First-principles data

Within transition-state theory on optB88-vdW//r2SCAN+rVV10, the reaction Ru(tmm)(CO)3 → Ru(tmm)(CO)2* + CO (Ru(tmm)(CO)3 = tricarbonyl(trimethylenemethane)ruthenium) at a full inhibitor layer of acetic acid (bound by AcOH + NH2* → C2H3O2* + NH3; 4.3 per nm²), less one molecule per cell, on amorphous Si3N4 with surface densities of 4.3 NH2 and 4.3 NH per nm² (1.16 nm² slab cell, gas phase at 10 Pa) (remark: not checked against measurements; its edge-sharing tetrahedra may be unusually reactive; one patch of a glass that a learned potential made; the slab has a lower form; with estimated vibrations) is found to have an Arrhenius activation energy of the reaction from the adsorbed state at 250 °C of 1.58 eV, a base-10 logarithm of the unimolecular rate constant from the adsorbed state in s⁻¹ at 250 °C of -1.8, a decadic logarithm of the reverse reaction rate constant, k in s⁻¹, at 250 °C of 8.5, a 250 °C desorption rate constant of the gaseous product, as log10(k/s⁻¹) of 13.0 and a log10 of the reaction probability at 250 °C of -12.3.
Within transition-state theory on HSE06-D3(BJ)//r2SCAN+rVV10, the reaction O-H* + HfCp(NMe2)3 → O-Hf(C5H5)(NMe2)2* + HNMe2 (HfCp(NMe2)3 = (cyclopentadienyl)tris(dimethylamido)hafnium) at a full inhibitor layer of pivalic acid (bound by tBuCOOH + OH* → C5H9O2* + H2O; 2.8 per nm²) on a-SiO2 (4.1 OH/nm²) (1.45 nm² slab cell, gas phase at 10 Pa) (remark: not checked against measurements; a spectator ligand has slipped on or left its metal; one patch of a glass that a learned potential made; the slab has a lower form; with estimated vibrations) is found to have an Arrhenius activation energy of the reaction from the adsorbed state at 250 °C of 1.62 eV, a base-10 logarithm of the unimolecular rate constant from the adsorbed state in s⁻¹ at 250 °C of -6.5, a decadic logarithm of the reverse reaction rate constant, k in s⁻¹, at 250 °C of 9.5 and a log10 of the reaction probability at 250 °C of -17.5.
Within transition-state theory on r2SCAN+rVV10, the reaction [C4H10O3P]H* + HfCl4 → [C4H10O3P]HfCl3* + HCl at a full inhibitor layer of butylphosphonic acid (bound by BuPO3H2 + OH* → PC4H10O3* + H2O; 3.3 per nm²) on a-HfO2 (6.7 OH/nm²) (1.19 nm² slab cell, gas phase at 10 Pa) (remark: not checked against measurements; an unconfirmed saddle; one patch of a glass that a learned potential made; with estimated vibrations) is found to have an Arrhenius activation energy of the reaction from the adsorbed state at 250 °C of 0.52 eV, a log10 of the frequency factor for reaction of the adsorbed molecule in s⁻¹ at 250 °C of 13.1, a base-10 logarithm of the unimolecular rate constant from the adsorbed state in s⁻¹ at 250 °C of 8.1, a decadic logarithm of the reverse reaction rate constant, k in s⁻¹, at 250 °C of 11.7 and a log10 of the reaction probability at 250 °C of 0.0.
The reaction HfI4 → HfI3* + I* at a full inhibitor layer of butanethiol (bound by BuSH → C4H9* + S* + ½ H2; 2.7 per nm²), less one molecule per cell, on bare W(110) (1.48 nm² cell, gas at 10 Pa) was studied in transition-state theory on r2SCAN+rVV10 (remark: not checked against measurements; from a constrained structure, not a true saddle; the inhibitors move aside, over an unknown barrier; with estimated vibrations), where its Arrhenius activation energy of the reaction from the adsorbed state at 250 °C equals 0.15 eV, its log10 of the frequency factor for reaction of the adsorbed molecule in s⁻¹ at 250 °C equals 13.1, its base-10 logarithm of the unimolecular rate constant from the adsorbed state in s⁻¹ at 250 °C equals 11.7, its decadic logarithm of the reverse reaction rate constant, k in s⁻¹, at 250 °C equals 11.7 and its log10(forward TOF / s⁻¹) at 250 °C, without the back reaction equals 3.9.
Within transition-state theory on r2SCAN+rVV10, the reaction C2H3O2* + H2 → AcOH + H* at a full inhibitor layer of acetic acid (bound by AcOH + OH* → C2H3O2* + H2O; 5.4 per nm²) on amorphous Al2O3 with 7.2 OH per nm² (1.11 nm² cell, gas at 10 Pa) (remark: this method missed its lab check on layers' densities and losses; one patch of a glass that a learned potential made; the reference surface relaxed to a lower form; the slab has a lower form) is found to have an Arrhenius activation energy of the reaction from the adsorbed state at 250 °C of 1.33 eV, a log10 of the frequency factor for reaction of the adsorbed molecule in s⁻¹ at 250 °C of 10.3, a base-10 logarithm of the unimolecular rate constant from the adsorbed state in s⁻¹ at 250 °C of -2.6, an Arrhenius activation energy for desorption of the gaseous product at 250 °C of 0.63 eV, a log10 of the product desorption prefactor in s⁻¹ (250 °C) of 18.1 and a 250 °C desorption rate constant of the gaseous product, as log10(k/s⁻¹) of 12.1.
The reaction Ru(EtCp)2 → C14H17Ru* + H* (by C-H scission; Ru(EtCp)2 = bis(ethylcyclopentadienyl)ruthenium) at a full inhibitor layer of N,N-dimethylaniline (bound by PhNMe2 → C8H10N* + ½ H2; 1.9 per nm²) on Ru (0001), bare (1.57 nm² slab cell, gas phase at 10 Pa) was studied in transition-state theory on r2SCAN+rVV10 (remark: not checked against measurements; with estimated vibrations), where its Arrhenius activation energy of the reaction from the adsorbed state at 250 °C equals 1.28 eV, its log10 of the frequency factor for reaction of the adsorbed molecule in s⁻¹ at 250 °C equals 12.8, its base-10 logarithm of the unimolecular rate constant from the adsorbed state in s⁻¹ at 250 °C equals 0.5, its decadic logarithm of the reverse reaction rate constant, k in s⁻¹, at 250 °C equals 10.6 and its log10 of the reaction probability at 250 °C equals -10.2.